Q: What does ωB97X-D3(BJ) give for gaseous SeO2Cl2 (name: dichlorodioxoselenium)?
A: The center-to-ligand Se-O separation is 1.582 angstrom, the center-to-ligand Se-Cl separation is 2.130 angstrom, the θ(Cl–Se–Cl) is 99 °, the angle Cl-Se-O is 108 ° and the θ(O–Se–O) is 123 °.